First-principles data

We ran PBEsol on Ca3LaGe2(1 1 0) surface [Pmc21, no. 26] (film thickness 8.5 Å) and found that its ionization potential is 3.25 eV.
When Pb2SnSe3 [C2/m] is calculated with HSE06, the mean distance from Se to its 6 nearest neighbours is 3.060 Å.
When V(N) (q = 0) in ScHf4N4 [I4/m, no. 87] (periodic cell with 36 atoms) is calculated with r2SCAN, the density of states within about 0.4 eV of the Fermi level is 0.366 states/eV per atom.
When ordered Hf0.5Zr0.5S1.25Te0.75 [Pm, no. 6] is calculated with r²SCAN+D3(BJ)-ATM, the volume is 26.4 Å³/atom.
We ran mBEEF on Au3In4Sb2(0 1 0) surface [Immm, no. 71] (film thickness 9.4 Å) (remark: doubtful: it includes the strain energy of another functional's geometry) and found that its surface energy is 0.45 J/m2.
When Fe4PtNi [Pmmm, no. 47] is calculated with PBEsol, the bulk modulus is 206 GPa.
When Y substituting for Ba in Ba2Pt4Ga3Sb [C222] (1 in 6) is calculated with HSE06, the substitution energy is -0.39 eV.
When Ni2ZnAl2 [P-3m1, no. 164] is calculated with PBEsol+DMFT, the largest lasting moment of a d shell in the paramagnet is 0.026 μB, the largest instantaneous moment of a d shell is 0.931 μB and the mass enhancement of the quasiparticles is 1.125.